Calculated properties

formula	space group	case	method	remark	result
Sc-O bond breaking by acid hydrolysis (H3O⁺, aqueous) in the ScCl2(H2O)-OSc(OH)2(H2O) cluster model of Sc2O3	-	3 additional explicit water molecules, 1 M etchant, hydrolysis	r2SCAN-D4/SMD//B3LYP-D4	this method missed its lab check; includes the metal's uptake of water; the metal may hold too few waters; forms with a further bridge, which can be much lower, were left out	Gibbs energy of the reactant complex relative to the separated reactants (25 °C) -129.5 kJ/mol; Gibbs energy of the transition state relative to the separated reactants (Sc-O breaks, 25 °C) -79.9 kJ/mol; Gibbs energy of the product complex relative to the separated reactants (25 °C) -95.4 kJ/mol
B(CH2)(CH3)2 + CHF3 abstraction channel of the gas-phase B(CH3)3 + CF3 reaction	-	-	ωB97M-V//ωB97X-D3(BJ)	this method missed its lab check on activation energies	activation enthalpy at 298 K (from separated reactants, doublet path) 24.6 kJ/mol
α-cristobalite SiO2(101) surface with 4.9 single silanol groups per nm²	-	C atom (in a molecule with no bond to the surface; bonded to H, 2 C and Ir; C-C 1.43 Å, C-Ir 2.27 Å; one of 4 alike) of intact adsorbed (1,5-cyclooctadiene)(ethylcyclopentadienyl)iridium, 0.61 nm⁻² coverage	r2SCAN+rVV10	-	bond length C-H 1.08 Å; height above the adsorbate-free surface's top heavy atom 1.5 Å
PtSi	Pnma	free-standing 0.98 nm diameter [100] nanowire, 28 atoms per repeat, as Pt14Si14, 300 K, current along the wire	PBEsol + non-self-consistent spin-orbit coupling on rescaled r2SCAN geometries	not checked against measurements; partly reconstructed from the ideal cut	ballistic conductance 3.06 G₀; ballistic conductance per cross-sectional area 0.318 ×10¹⁵ S/m²; ratio to the bulk's ballistic conductance per area 0.706; ratio to the bulk's conductivity (at the same constant relaxation time) 0.372
gas-phase oxidative addition NbCp(CO)3 + CH4 → NbH(CH3)Cp(CO)3	-	-	transition-state theory with Eckart tunneling on ωB97M-V//ωB97X-D3(BJ)	this method missed its lab check on rates; part of the path wasn't followed, so the barrier may be higher; may be far slower at low pressure	log10 of the reaction probability per collision (100 °C, high-pressure limit) -13.4; log10 of the reaction probability per collision (200 °C, high-pressure limit) -11.4; log10 of the reaction probability per collision (300 °C, high-pressure limit) -10.0; log10 of the reaction probability per collision (400 °C, high-pressure limit) -9.0
wurtzite Al0.67Sc0.33N(0001) film sandwiched between Ti-terminated TiN(111) electrodes under short-circuit conditions	-	8 cation planes thick, ordered alloy with zigzag chains of the rarer cation, rock-salt TiN strained to fit the film, abrupt single-domain model, polarized from bottom to top, with one added N atom in the top electrode, one per 55 Å², neutral cell	r2SCAN+rVV10	not checked against measurements; the electrode is strained by up to 5.6%	formation energy of the added N (relative to N2 at 0 K, uncorrected) 5.12 eV; number of electrons that the defect gives the bottom electrode's own atoms (Bader) -0.47; number of electrons that the defect gives the top electrode's own atoms (Bader) -0.53; Bader charge of the added N -0.99 e; depth of the added N past the electrode's first metal plane 3.16 Å
amorphous In-Zn-O with In:Zn = 1:3	-	H atom (neighbours In at 1.84 Å (which has 3 O), In at 1.87 Å (4 O); nearest O at 2.58 and 2.62 Å) at an O vacancy holding two H (charge 0; as two H on metals; the missing O was bonded to 3 In and 1 Zn; nearest metals In at 1.7 Å, Zn at 2.3 Å, In at 2.4 Å, In at 2.7 Å and In at 3.6 Å)	HSE06 on r2SCAN geometries	such values missed their lab check, which had only other elements; a learned potential made the glass	quadrupole coupling C_Q of ²H 0.070 MHz; field-gradient asymmetry η 0.28
bulk GaSb (F-43m) in which Si substitutes for 6.25% of the Sb (N_Si = 1.1×10²¹ cm⁻³)	-	periodic impurity array (q = 0), undoped r2SCAN+rVV10 latt. params., w/o SOC	TASK on r2SCAN geometries	the same calculation in HSE06 missed its lab check	rise of the absorption edge (undoped host with as many holes in rigid bands) 0.732 eV; optical effective mass (undoped host with as many holes in rigid bands) 0.334 m_e; unscreened plasma energy (undoped host with as many holes in rigid bands) 2.13 eV
6-layer WS2 in the AbA/BcB/AbA/BcB/CaC/BcB stacking order	-	anion positions in capital letters, lowest atomic plane first	rev-vdW-DF2	not checked against measurements	valence band maximum relative to the vacuum above -5.341 eV; conduction band minimum relative to the vacuum above -4.299 eV
a-InGaZnO (In:Ga:Zn = 2:1:3)	-	O atom (bonded to 2 In and 1 Zn; 3.88 Å from the defect) at interstitial H (charge -1; as a hydroxyl; nearest metals Zn at 2.2 Å, In at 2.4 Å, In at 2.6 Å, Zn at 2.7 Å and Zn at 2.8 Å)	r²SCAN	not checked against measurements; a learned potential made the glass; it may ionize in a larger cell; metals trap two of the electrons, and in HSE06 such forms are almost never as stable as charge +1; without the cell's charged background, about 0.2 eV higher per unit of positive charge; with the core hole its sign may differ	initial-state O 1s binding-energy shift (relative to its element's mean in the defect-free film) -0.54 eV; initial-state O 1s binding-energy shift (relative to the same atom without the defect) -0.01 eV
OH-terminated α-Al2O3(0001) with 15.3 bridging OH nm⁻²	-	band of the O-H stretch of hydrogen-bonded OH bonded to two Al (the higher in wavenumber of 2 such; one mode per cell) at the reacting site after the step O-H* + SiPh(OMe)3 → O-SiPh(OMe)2* + MeOH, lateral cell size 1.4 nm²	GGA-PBEsol	not checked against measurements; the product may have lower forms	infrared intensity (per cell, field normal to the surface) 120 km/mol
a bilayer of GaSe-type Ga2SSe (Se-Ga-Ga-S from the bottom) on PtSe2 in AbC CbbC stacking	-	sites lettered from the bottom, anions in capitals, strained to a common lattice	optB86b-vdW	not checked against measurements	electrostatic potential step (vacuum above minus below) -177.2 mV
polar orthorhombic (Pca21) HfO2 with N on 3.12% of the anion sites and H on 3.12% of the anion sites	-	stress-free, Hf32O60N2H2 cell	DFT-LDA	not checked against measurements	Hill bulk modulus 239 GPa; Hill shear modulus 116 GPa
diamond(111), with one H on each top C atom, after adsorbing 1.1 HF per nm²	-	lateral cell area of 0.88 nm²	r2SCAN+rVV10	a rebuilt layer, which a real surface needn't reach; this coverage is unstable against its neighbours, or a lower structure was missed; this method missed its lab check on level shifts	shift of the vacuum level from the unmodified surface (against the potential deep in the slab) 0.40 eV
amorphous In-Ga-Zn oxide (In:Ga:Zn = 5:1:6)	-	O atom (bonded to 1 In, 1 Ga and 1 Zn; 2.90 Å from the defect) at an O vacancy holding one H (charge -1; as H on metal; the missing O was bonded to 2 In and 1 Ga; nearest metals Ga at 1.6 Å, In at 1.7 Å, In at 2.4 Å, Zn at 3.3 Å and Zn at 3.7 Å)	r²SCAN	such values missed their lab check; a learned potential made the glass; it may ionize in a larger cell; metals trap two of the electrons, and in HSE06 such forms are almost never as stable as charge +1	quadrupole coupling C_Q of ¹⁷O 4.64 MHz; field-gradient asymmetry η 0.68
Mo at the Σ3 [1-10] symmetric tilt grain boundary with (111) boundary plane in bcc W	-	occupying W lattice sites, 5.75 solutes per nm²	r²SCAN	-	shortest Mo-W distance 2.69 Å; Bader charge of the Mo solute 0.18 e; expansion normal to the boundary, relative to the clean one -0.03 Å
bare Ge(100) slab with p(2×2) dimer buckling	-	surface Ge atom (bonded to 3 Ge, and to O of the adsorbate; 0.6 Å below the adsorbate-free surface's top heavy atom) beside intact adsorbed Si(OEt)4, 0.78 nm⁻² coverage	r2SCAN ΔSCF on r2SCAN+rVV10 geometries	its lab check passed, but had no case like this; a 3p hole stands in for the 3d one	core-level Ge 3d5/2 binding energy (from the vacuum level of the adsorbate-free surface, calibrated to one measured line) 34.32 eV; core-level Ge 3d5/2 binding-energy shift (relative to the substrate's own line) 0.52 eV; initial-state part of the Ge 3d5/2 shift (relative to the substrate's own line) 0.40 eV; final-state (screening) part of the Ge 3d5/2 shift (relative to the substrate's own line) 0.12 eV
ligand substitution [Ir(H2O)6]³⁺ + C5H7O2⁻ → [Ir(C5H7O2)(H2O)4]²⁺ + 2 H2O in water	-	ligand, in any protonation state: acetylacetonate	DLPNO-CCSD(T)/CBS//B3LYP-D4 plus ωB97M-V/SMD solvation with no outer waters	the same calculation in ωB97M-V/SMD missed its lab check; the method's mean absolute error on like measurements is 9.5 log units	log10 of the binding constant at 25 °C 30.9
reaction Hf(cyclo[CCHCHCHCH])Cp(NH)Cl* → Hf(cyclo[CCHCHCHCH])Cp(NH)* + Cl* on Hf/N-terminated HfN(100)	-	-	RPBE//rev-vdW-DF2	-	activation barrier from the adsorbed reactant 0.90 eV
amorphous phase of As2Se3	-	reaction Se-Se + H2O → Se-OH + H-Se of one molecule with one Se-Se bond, single bond picked as typical, 2.37 Å, attacked Se with Se/As neighbour counts 1/1, leaving Se with Se/As counts 1/1, angle 101° to the bond	rev-vdW-DF2 on r2SCAN+rVV10 geometries	not checked against measurements; a learned potential made the glass	energy of the molecule beside the bond before it reacts (relative to the free gas and the empty glass) -0.29 eV
non-crystalline HfO2 layer over a non-crystalline InGaZn4O7 underlayer	-	added In atom (bonded to 5 O at 2.00 to 2.30 Å; 0.6 Å into the amorphous HfO2 from the interface) at In on Hf's site (charge -1; 0.6 Å into the amorphous HfO2 from the interface) in a stack	HSE	one small model of the interface	intrinsic-atomic-orbital (IAO) charge of In (ground state) 1.11 e
amorphous GeO2	-	reaction Ge-O + HBr → Ge-Br + H-O of one molecule with one Ge-O bond, at one 1.74 Å bond picked as typical, with the attacked Ge bonded to 4 O, and the leaving O to 2 Ge at an angle of 127° to the bond	rev-vdW-DF2 on r2SCAN+rVV10 geometries	not checked against measurements; a learned potential made the glass	energy of the molecule beside the bond before it reacts (relative to the free gas and the empty glass) -0.46 eV
acidic hydrolytic scission of Ge-H in the SiGe cluster model Ge(SiH3)3-H by H3O⁺ in water	-	microsolvated by 3 additional H2O, c(etchant) = 1 mol/L, direct path without an adduct	ωB97M-V/C-PCM//B3LYP-D4	this method missed its lab check; the change with temperature is unreliable; ωB97M-V's barriers for Ge and SiGe are far above those from measured etch rates	log10 of the Eyring rate per bond in s⁻¹ (80 °C, 1 mol/L of etchant) -11.1; log10 of the Eyring rate per bond in s⁻¹ (160 °C, 1 mol/L of etchant) -8.1
BN	F-43m	interstitial H, net spin 0 μB at charge +1 and 1 μB at charge 0	HSE06 + one-dimensional multiphonon theory	from an extrapolated curve; such values missed their lab check badly, and real capture can be far faster	direct multiphonon capture cross-section at 300 K (electron capture at charge +1) 1.7e-14 cm²; direct multiphonon capture cross-section at 150 K (electron capture at charge +1) 3.2e-14 cm²; direct multiphonon capture cross-section at 450 K (electron capture at charge +1) 1.4e-14 cm²; direct multiphonon capture coefficient at 300 K (electron capture at charge +1) 3.2e-07 cm³/s; activation energy of the capture cross-section near 300 K (electron capture at charge +1) -0.02 eV